Calculated properties

Q: What does rSCAN give for a S_Se (q = 0) center in a sheet of WSSe (36 atoms per supercell) (remark: doubtful)?
A: The electron affinity (EA) is 4.07 eV.